Q: What does ωB97X-D3(BJ) give for the gas-phase addition Nb((CH3)3CN)(N(CH3)2)3 + HCl → Nb((CH3)3CNH)(N(CH3)2)3Cl?
A: The q(Nb) (Hirshfeld, reactant 1) is 0.78 e, the length of the hydrogen–chlorine bond that reacts in the second reactant is 1.28 angstrom and the second-reactant Mayer bond order for the H–Cl bond that undergoes reaction is 0.99.